Calculated properties

Calculations on Ni$_{17}$Rh$_{2}$O$_{20}$ (space group P$\bar{1}$) with r2SCAN+U yield a bulk modulus of 203 GPa.
Calculations on Co5NiGeSi (space group Pmmn) with r2SCAN meta-GGA yield a bulk modulus of 211 GPa.
With r2SCAN meta-GGA, we obtain for CrRe$_{3}$N$_{2}$ (space group Amm2) a bulk modulus of 304 GPa.
Calculations on hexagonal La2O3 (space group P-3m1) with r2SCAN meta-GGA yield a bulk modulus of 122 GPa. When it is measured, the bulk modulus is 113 GPa (A-type hexagonal).